First-principles data

Task: estimate the PBE result for a neutral Si-on-Ni antisite defect in NiCoHfSi2 (I-4m2, No. 119) (25-atom simulation cell, with respect to the elemental phases).
Answer: formation energy 1.4 eV

Q: What does PBE give for the (010) surface of orthorhombic CoTe2 (Pnnm) (9.4 Å film) (remark: doubtful)?
A: The maximum spin magnetic moment on a single atom is 0.174 Bohr magnetons.

Q: What does PBEsol give for a (001) slab of yttrium orthoniobate (P2/c, No. 13) (5.3 Å thick layer)?
A: The E_vac − E_VBM is 7.3 eV.

Task: estimate the RPBE result for a Ge atom occupying a N lattice site (site 5 of 6) in AlGa3In2N6 (P3m1, No. 156) (x_Ge = 4.17%) (remark: doubtful).
Answer: net spin magnetization integrated over the cell 0.071 Bohr magnetons and maximum spin magnetic moment on a single atom 0.024 Bohr magnetons

Q: What does r2SCAN give for a neutral Sn-on-S antisite (site 2 of 5) in Zr2Sn2S7Se (Cm) (24-atom cell, from the pure elements)?
A: The formation energy is 1.3 eV.

Experiment gives Li3Sb (hexagonal, P63/mmc) a band gap of 1.0 eV (n-type).
Q: What does LDA give for the (11-20) surface of Li3Sb (P63/mmc) (9.1 Å film)?
A: The calculated band-gap energy is 0.7 eV.

Task: estimate the AM05 result for the (11-20) surface of CuGaSTe (R3m) (7.9 Å film).
Answer: EA 3.9 eV

Task: estimate the HSE06 result for Ru2CaSrO6 (I-42m, No. 121).
Answer: net magnetization 0.4 μ_B/atom

Task: estimate the PBE result for a neutral Ge vacancy (next to 3 Ge and 1 Si) in Ge5Si (Cm, No. 8) (30 atoms per supercell).
Answer: average nearest-neighbor outward relaxation at the defect site -0.313 angstrom and maximum change in position of a host atom 0.418 angstrom

Task: estimate the PW91 result for the (100) surface of Sr2HfRuO6 (I4/m) (5.6 Å film).
Answer: net magnetization 0.2 μ_B/atom

Q: What does PBE give for VNb2TaO8 (C222, No. 21)?
A: The formation energy from the elements is -2.5 eV per atom.

Q: What does PBE give for a (100) slab of ZnYAsO (P4/nmm, No. 129) (5.9 Å thick layer)?
A: The E_vac − E_VBM is 3.5 eV.